At the HSE level, TaAu (P4/nmm) ((2,2) superlattice) shows a density of states N(E) averaged over approximately E_F ± 0.4 eV of 0.685 states/eV per atom.
According to rSCAN, AlIn2As3 (P6322) has a density of states N(E) averaged over approximately E_F ± 0.4 eV of 0.358 states/eV per atom and a ΔH_mix relative to AlAs (P63/mmc) and InAs (P63/mmc) of 62.27 meV atom⁻¹.
According to MS-B86bl, CrIr2 (Fmmm) has a density of states N(E) averaged over approximately E_F ± 0.4 eV of 0.904 states/eV per atom.
According to BEEF-vdW, Sr2ZnCuO4 (Amm2) has a density of states N(E) averaged over approximately E_F ± 0.4 eV of 0.446 states/eV per atom, a spin polarisation near the Fermi level of -45.20 %, a largest atomic spin magnetic moment of 0.500 Bohr magnetons and a ΔH_mix relative to SrZnO2 (Cmcm) and SrCuO2 (Cmcm) of 21.86 meV atom⁻¹.
According to r²SCAN, LaTaTe4 (Cmc2_1) has a density of states N(E) averaged over approximately E_F ± 0.4 eV of 0.359 states/eV per atom.
At the WC level, Pt3RhCu2Al6 (I4mm) (+2% biaxial strain parallel to (001)) shows a density of states N(E) averaged over approximately E_F ± 0.4 eV of 0.360 states/eV per atom.
At the LDA level, TiZn (P4/mmm) shows a density of states N(E) averaged over approximately E_F ± 0.4 eV of 1.063 states/eV per atom and a largest atomic spin magnetic moment of 0.000 Bohr magnetons.
According to WC, Ti3TaNb2W3Al3 (Cmm2) has a density of states N(E) averaged over approximately E_F ± 0.4 eV of 0.587 states/eV per atom.
At the HSE level, HfTi2V6Mn3 (Immm) (-1.2% biaxial strain parallel to (001)) shows a density of states N(E) averaged over approximately E_F ± 0.4 eV of 0.658 states/eV per atom, an energy difference ΔE with respect to the unstrained lattice of 4.862 meV atom⁻¹ and a mean in-plane normal stress in the tension-positive convention of -4.857 GPa.
According to r²SCAN, Pt5Au4 (I4/mmm) has a density of states N(E) averaged over approximately E_F ± 0.4 eV of 0.816 states/eV per atom.
According to r2SCAN+rVV10, Zr2Pt2Se7Te (P3m1) (+1.5% uniaxial strain along [1-100], other dimensions held) has a density of states N(E) averaged over approximately E_F ± 0.4 eV of 0.201 states/eV per atom.
According to HISS, Ti3Ni2Ga (P4/mmm) has a density of states N(E) averaged over approximately E_F ± 0.4 eV of 0.578 states/eV per atom.
According to r2SCAN+D3(BJ)-ATM, ordered Ta5Mo0.5W0.5 (C2/m) has a density of states N(E) averaged over approximately E_F ± 0.4 eV of 1.087 states/eV per atom.
At the optB88-vdW level, WSbO4 (Pnc2) shows a density of states N(E) averaged over approximately E_F ± 0.4 eV of 0.310 states/eV per atom.
According to PBEsol+SOC, TaCoNi (Imma) has a density of states N(E) averaged over approximately E_F ± 0.4 eV of 1.241 states/eV per atom.
At the LDA level, TiIrGe (F-43m) shows a density of states N(E) averaged over approximately E_F ± 0.4 eV of 1.102 states/eV per atom.
At the HSE level, Mn8C3N (C2/m) (remark: doubtful) shows a density of states N(E) averaged over approximately E_F ± 0.4 eV of 0.293 states/eV per atom, a spin polarisation near the Fermi level of -22.80 %, a largest atomic spin magnetic moment of 3.408 Bohr magnetons and a ΔH_mix relative to Mn2N (Pnnm) and Mn2C (Pnnm) of 50.67 meV atom⁻¹.
At the GGA-PBEsol level, Ta2Ti4C3N3 (P3m1) shows a density of states N(E) averaged over approximately E_F ± 0.4 eV of 0.330 states/eV per atom, a modulus of rigidity (Hill average) of 163.7 GPa, a Young's modulus E in the Hill approximation of 414.0 GPa, a stiffness matrix element C11 of 570.3 GPa, a stiffness matrix element C12 of 169.8 GPa and a stiffness matrix element C13 of 139.6 GPa.
According to r²SCAN, PbGe5 (P-4m2) has a density of states N(E) averaged over approximately E_F ± 0.4 eV of 0.101 states/eV per atom.
According to r²SCAN, Ti3NbN (Pm-3m) has a density of states N(E) averaged over approximately E_F ± 0.4 eV of 0.605 states/eV per atom.
At the AM05 level, MnFe2Sn3 (Cmmm) shows a density of states N(E) averaged over approximately E_F ± 0.4 eV of 0.776 states/eV per atom, a spin polarisation near the Fermi level of -20.48 % and a largest atomic spin magnetic moment of 2.588 Bohr magnetons.
According to optB86b-vdW, niobium(IV) sulfide (P6_3/mmc) (in the NbSe2 lattice) has a density of states N(E) averaged over approximately E_F ± 0.4 eV of 0.662 states/eV per atom.
At the GGA-PBEsol level, Co4Ni4AsP3 (I4mm) (at 5 GPa) shows a density of states N(E) averaged over approximately E_F ± 0.4 eV of 0.380 states/eV per atom.
According to optB86b-vdW, Rh2PtAl3 (P4/mmm) has a density of states N(E) averaged over approximately E_F ± 0.4 eV of 0.428 states/eV per atom.
At the WC level, LaCd2 (P6/mmm) shows a density of states N(E) averaged over approximately E_F ± 0.4 eV of 0.790 states/eV per atom.
At the LDA level, FeRuIr6 (Cmmm) (remark: not the ground state) shows a density of states N(E) averaged over approximately E_F ± 0.4 eV of 1.058 states/eV per atom, a spin polarisation near the Fermi level of -0.23 % and a largest atomic spin magnetic moment of 1.604 Bohr magnetons.
At the r²SCAN level, Pd3PtSi2 (I-42d) shows a density of states N(E) averaged over approximately E_F ± 0.4 eV of 0.368 states/eV per atom and a frequency of the highest optical mode at Γ in the computed cell of 398.4 cm⁻¹.
According to r²SCAN, Al4P3N (Pm-3m) has a density of states N(E) averaged over approximately E_F ± 0.4 eV of 0.215 states/eV per atom and a frequency of the highest optical mode at Γ in the computed cell of 406.1 cm⁻¹.
According to N12, WTiZrSnS8 (P-1) has a density of states N(E) averaged over approximately E_F ± 0.4 eV of 0.349 states/eV per atom.
According to GGA-PBEsol, Y3LuZn2In2 (I4mm) has a density of states N(E) averaged over approximately E_F ± 0.4 eV of 0.658 states/eV per atom, a modulus of rigidity (Hill average) of 37.90 GPa, a Young's modulus E in the Hill approximation of 95.90 GPa, a frequency of the highest optical mode at Γ in the computed cell of 182.7 cm⁻¹, a ΔH_mix relative to Y2ZnIn (P4/mmm) and Lu2ZnIn (P4/mmm) of 0.625 meV atom⁻¹ and a Poisson's ratio (Hill) of 0.265.
At the TASK level, Mg2CoAl3 (P6_3/mmc) shows a density of states N(E) averaged over approximately E_F ± 0.4 eV of 0.467 states/eV per atom.
At the BEEF-vdW level, Ta2NbWGe2Si6 (I4mm) shows a density of states N(E) averaged over approximately E_F ± 0.4 eV of 0.277 states/eV per atom.